Simulation summary

## pristine Ru(0001) compared to a-SiO2 with a surface OH density of 4.1 per nm², initial uptake of tricarbonyl(2,3-dimethylbutadiene)ruthenium after the inhibitor bis(dimethylamino)dimethylsilane (100 Pa; a full layer wherever it stays), precursor at 10 Pa
transition-state theory on optB88-vdW//r2SCAN+rVV10 (no better than guessing on published processes) results
remark: r2SCAN+rVV10 missed its lab check on sticking probabilities; first steps on ideal surfaces, not a film's selectivity; one patch of a glass that a learned potential made; the slab has a lower form; this approach missed its lab check on selectivity; uptake on Ru(0001) may be too high; uptake on SiO2 may be too high
log10 of the Ru(0001)/SiO2 uptake rate ratio at 150 °C: 3.9
log10 of the Ru(0001)/SiO2 uptake rate ratio at 250 °C: 3.3
log10 of the Ru(0001)/SiO2 uptake rate ratio at 350 °C: 2.9